With PBEsol, we obtain for TaCa3N3 (space group Cmcm) a calculated band gap of 0.67 eV.
With PBE0@PBE, we obtain for the (110) face of zincblende cadmium(II) selenide (space group F-43m) (slab thickness = 6.5 Å) a calculated band gap of 2.98 eV. In the lab, bulk CdSe (zincblende, F-43m) shows a band gap of 1.7 eV (300 K).
With HISS, we obtain for the (10-10) surface of Ca6AuSb2 (space group P-62m) (14.2 Å film) a calculated band gap of 0.00 eV.
Calculations on the (10-10) face of Sn6AuCo (space group R-3) (slab thickness = 9.1 Å) with HSE06 yield a calculated band gap of 0.00 eV.